Simulation summary

HSE06 hybrid DFT predicts that the sodium gold sulfide Na<sub>3</sub>AuS<sub>2</sub> (space group R32) (lattice fixed to that of Ag<sub>3</sub>AuS<sub>2</sub>) (remark: doubtful: a control may not isolate what it is meant to, or may not be quite as described) has a theoretical band gap of 3.27 eV. rev-vdW-DF2 predicts that Mo2V2STe7 (space group P3m1) (+1% uniaxial strain along [0001], other dimensions held) has a theoretical band gap of 0.00 eV. DFT (PBEsol) predicts that the cesium thallium chloride Cs<sub>2</sub>TlCl<sub>5</sub> (space group I4mm) (uniaxially strained by -1.5% along [110]) has a hole effective mass (harmonic mean over directions) of 2.033 m0, an E<sub>strained</sub> − E<sub>unstrained</sub> of 0.311 meV atom⁻¹ and a stress along the uniaxial loading direction (positive for tension) of -0.149 GPa. DFT-LDA predicts that the cesium rubidium palladium hydride CsRbPdH<sub>4</sub> (space group I-4m2) has a theoretical band gap of 2.33 eV.